Computed values

crystal; space group; case; method; remark; E_form (E_F at midgap) [eV]; defect charge state q (E_F at midgap) [e]
1T-HfS2; P-3m1; Se on S's site, with the pure elements as reservoirs; rev-vdW-DF2 with HSE06 band edges; not checked against measurements; 0.43; 0.00
GaAlSb2; #115; Sr substituting for Ga (Sr_Ga), atomically ordered alloy, each species in equilibrium with its pure elemental phase; r2SCAN+rVV10 with HSE06 band edges; "not converged with the cell's size; not checked against measurements"; 0.46; -1